Simulation summary

Calculations on F on O's site next to interstitial F in monoclinic ZrO2 (space group P21/c) (charge +1, spin 1/2, on the O site with 3 Zr at a mean 2.09 Å, about C1 symmetry, nucleus: Zr with 6 O at 2.05 to 2.29 Å and 2 F at 2.25 to 2.30 Å, 2.29 Å from the atom with the most spin) with r2SCAN on HSE06 geometries yield a quadrupolar coupling constant of ⁹¹Zr of 31.8 MHz and a net spin within the atom's Voronoi cell of -0.008 electrons.